Simulation summary

Within LAK on r²SCAN geometries, an O atom (bonded to 3 In and 1 Zn; to 2 In and 2 Zn without the defect; 2.54 Å from the defect) at an O vacancy holding one H (charge -1; as H on metal; the missing O was bonded to 2 In and 1 Zn; nearest metals In at 1.6 Å, In at 1.8 Å, Zn at 2.2 Å, Zn at 2.6 Å and In at 3.4 Å) in InGaZnO4 (amorphous, low density, 5.24 g/cm³) (remark: such values missed their lab check; a learned potential made the glass; metals trap two of the electrons, and in HSE06 such forms are almost never as stable as charge +1) is found to have a C_Q (e²qQ/h) of ¹⁷O of 1.77 MHz.